Simulation summary

1. a-SiO2 with 4.1 surface OH sites per nm², etch step (*O)SiF3 + CHF3(g) → *OCHF2 + SiF4(g) (CHF3 breaking the last Si-O back bond; once the site has reacted with 2 HF), scission of the 1.60 Å bond at the Si with starting bonds Si-F 1.56, 1.57, 1.57 Å and Si-O 1.60 Å, in-plane cell area 1.45 nm²: rev-vdW-DF2//r²SCAN+rVV10 (remark: not checked against measurements; a better way to the gas may need less; one patch of a glass that a learned potential made; one site of one small amorphous model; the surface is metastable, as it has a lower form) desorption energy E_des of the volatile product 0.24 eV
2. (0001) face of beta-Si3N4 carrying 6.0 NH2 and 6.0 NH groups per square nanometer, etch step (*N)2(*NH)SiCl + H2O(g) → (*N)2(*NH)Si(OH) + HCl(g) (H2O replacing Cl), A_cell = 1.50 nm²: HSE06-D3(BJ)//r²SCAN+rVV10 with a CCSD(T) cluster correction (remark: not checked against measurements; a better way to the gas may need less) desorption energy E_des of the volatile product 0.13 eV
3. F-terminated m-HfO2(-111) (18.3 F nm⁻²), etch step *HfF4 + *O + HF(g) + HF(g) → *HfF4-F + *O-H + HF(g) (HF splitting its H-F bond over HfF4 and O, with a second HF as the proton's relay), starting geometry around one Hf atom: Hf-O bonds of 1.96, 1.98, 2.22 Å, Hf-F bonds of 2.01, 2.05, 2.14, 2.34 Å, in a cell of 1.31 nm²: r²SCAN+rVV10 (remark: not checked against measurements; a better way to the gas may need less; the product is barely a minimum; the surface is metastable, as it has a lower form) desorption energy of the volatile product 0.56 eV